{"formula": "rhombohedral Au2CuSr", "sg": "R-3m, rhombohedral", "xc": "r2SCAN", "mean Bader charge (Sr) [e]": 1.45, "mean Bader charge (Cu) [e]": 0.16, "mean Bader charge (Au) [e]": -0.81}
{"formula": "tetragonal Zn3Zr5", "sg": "P4/mmm, tetragonal", "xc": "r2SCAN", "interband ε2 (0.5 eV)": 43, "interband ε2 (0.75 eV)": 41, "interband ε2 (1 eV)": 31, "interband ε2 (1.25 eV)": 27, "interband ε2 (1.5 eV)": 25, "interband ε2 (2 eV)": 26}
{"formula": "LaNiGa3", "sg": "I4mm", "xc": "r2SCAN", "elastic constant (C11) [GPa]": 160, "elastic constant (C12) [GPa]": 39.9, "elastic constant (C13) [GPa]": 71.2, "elastic constant (C33) [GPa]": 145, "elastic constant (C44) [GPa]": 53.0, "elastic constant (C66) [GPa]": 47.2}
{"formula": "monoclinic Ca3PtSi3", "sg": "C2/m, monoclinic", "xc": "r2SCAN", "shear modulus [GPa]": 44.2, "Young's modulus [GPa]": 110, "Poisson ratio": 0.24, "density [g/cm³]": 4.41, "hydrostatic bulk modulus [GPa]": 69.4, "universal anisotropy index": 0.25}
{"formula": "trigonal Cl6LiRb2Rh", "sg": "P-3m1, trigonal", "xc": "r2SCAN+rVV10", "mean electron mass [electron masses]": 1.70}
{"formula": "cubic Ba4O12Pa3V", "sg": "Im-3m, cubic", "xc": "r2SCAN", "colour CIELAB (L*)": 43, "colour CIELAB (a*)": 9, "colour CIELAB (b*)": 2, "colour CIELAB (C*)": 9}
{"formula": "tetragonal Hf8Pd3Rh", "sg": "P4/mmm, tetragonal", "xc": "r2SCAN", "resistivity times mean free path along worst axis [×10⁻¹⁶ Ω m²]": 22.6}
{"formula": "Hf4C3S", "sg": "R-3m", "xc": "r2SCAN", "interband ε2 (3 eV)": 7.0, "interband ε2 (5 eV)": 9.4}
{"formula": "monoclinic CuPtSe4", "sg": "C2/m, monoclinic", "xc": "r2SCAN+rVV10", "density [g/cm³]": 8.24}
{"formula": "Fe2IrZn", "sg": "P4/mmm", "xc": "r2SCAN", "site moments (Fe) [μB]": 3.05, "site moments (Ir) [μB]": 0.56, "site moments (Zn) [μB]": -0.05}
{"formula": "monoclinic AsLa6S5", "sg": "C2/m, monoclinic", "xc": "r2SCAN+rVV10", "nearest neighbours (La–S) [Å]": 2.94, "nearest neighbours (La–As) [Å]": 2.99}
{"formula": "perovskite CaFeO3", "sg": "Pnma, orthorhombic", "xc": "r2SCAN+U", "states at the Fermi level [per eV per atom]": 0.12}